Simulation summary

With r2SCAN+rVV10, we obtain for CdGaCl5 (C2/c) a first-neighbor distance r(Ga–Cl) of 2.18 Å and a first-neighbor distance r(Cd–Cl) of 2.50 Å.

Calculations on Ba₃Sb₂ (P3̄m1) with r2SCAN+rVV10 yield a first-neighbor distance r(Ba–Sb) of 3.46 Å.

With r2SCAN, we obtain for Pt₆FeSc (P4/mmm) a first-neighbor distance r(Fe–Pt) of 2.74 Å, a closest Pt–Pt contact distance of 2.74 Å and a first-neighbor distance r(Sc–Pt) of 2.78 Å.

With r2SCAN, we obtain for Al₁₁Ca₃ (Immm) a closest Al–Al contact distance of 2.62 Å and a first-neighbor distance r(Ca–Al) of 3.18 Å.

Calculations on Ag₂RhY₃ (P3̄m1) with r2SCAN yield a first-neighbor distance r(Y–Rh) of 3.03 Å and a first-neighbor distance r(Y–Ag) of 3.04 Å.

With r2SCAN, we obtain for GaNi₂La₅ (I4/mcm) a closest Ni–Ni contact distance of 2.74 Å, a first-neighbor distance r(La–Ni) of 2.95 Å and a first-neighbor distance r(La–Ga) of 3.35 Å.

Calculations on C₂₄H₃₈N₆O₄P₂PdS₄ (P1̄) with r2SCAN+rVV10 yield a first-neighbor distance r(N–H) of 1.02 Å, a first-neighbor distance r(H–C) of 1.08 Å, a first-neighbor distance r(N–C) of 1.30 Å, a first-neighbor distance r(C–O) of 1.47 Å, a first-neighbor distance r(P–O) of 1.57 Å and a first-neighbor distance r(C–S) of 1.74 Å.

With r2SCAN, we obtain for Zn₃PdLa (P6₃/mmc) a first-neighbor distance r(Pd–Zn) of 2.54 Å and a first-neighbor distance r(La–Zn) of 3.17 Å.

Calculations on BeZnTe₂ (Cm) with r2SCAN+rVV10 yield a first-neighbor distance r(Be–Te) of 2.43 Å and a first-neighbor distance r(Zn–Te) of 2.61 Å.

With r2SCAN, we obtain for LaSrON (R3m) a first-neighbor distance r(La–N) of 2.48 Å and a first-neighbor distance r(Sr–O) of 2.61 Å.

With r2SCAN, we obtain for Y6Co2Ir (C2/m) a closest Co–Co contact distance of 2.12 Å, a first-neighbor distance r(Y–Co) of 2.76 Å and a first-neighbor distance r(Y–Ir) of 2.84 Å.

Calculations on AlLi₂K₃F₉ (P3̄m1) with r2SCAN yield a first-neighbor distance r(Al–F) of 1.81 Å, a first-neighbor distance r(Li–F) of 2.01 Å and a first-neighbor distance r(K–F) of 2.74 Å.

Calculations on GaAgBa₂ (P4/mmm) with r2SCAN yield a first-neighbor distance r(Ba–Ag) of 3.53 Å and a first-neighbor distance r(Ba–Ga) of 3.53 Å.

With r2SCAN+rVV10, we obtain for PuKRbBr₆ (P3̄1c) a first-neighbor distance r(Pu–Br) of 2.76 Å, a first-neighbor distance r(K–Br) of 3.26 Å and a first-neighbor distance r(Rb–Br) of 3.38 Å.

With r2SCAN, we obtain for Rh₇Cr₃ (C2/m) a first-neighbor distance r(Cr–Rh) of 2.63 Å.

Calculations on BiTb₂O₂ (I4/mmm) with r2SCAN yield a first-neighbor distance r(Tb–O) of 2.24 Å and a first-neighbor distance r(Tb–Bi) of 3.56 Å.